According to DFT (r2SCAN), a sheet of AlGa3Te4 has a mixing enthalpy ΔH_mix with respect to AlTe and GaTe in the same 2D structure of -9.020 meV atom⁻¹.

According to DFT (r2SCAN), a freestanding sheet of ordered Al0.5Ga0.5Te has a mixing enthalpy ΔH_mix with respect to AlTe and GaTe in the same 2D structure of -19.36 meV atom⁻¹.